Calculated properties

| formula | symmetry | case | theory | remark | formation energy [eV/atom] |
|---|---|---|---|---|---|
| TiP-type ZrAs | - | - | revPBE | - | -1.2 |
| WHfS4 | No. 164 | - | r2SCAN+D3(BJ) | - | -1.2 |
| Sr2ScRuO6 | No. 148 | - | GGA-PBE | - | -2.5 |
| LuYCo4 | F-43m | spins ferromagnetic | GGA-PBE | - | -0.2 |
| ZrAlInC | No. 187 | - | r²SCAN | - | -0.4 |
| HfTiS4 | No. 65 | - | MACE-MPA-0 (machine-learned potential) | - | -1.3 |
| WSTe | No. 1 | - | PBE+D3(BJ) | - | -0.5 |
| Zr2AgNi | P4/mmm | - | r²SCAN | doubtful: it includes the strain energy of another functional's geometry | -0.1 |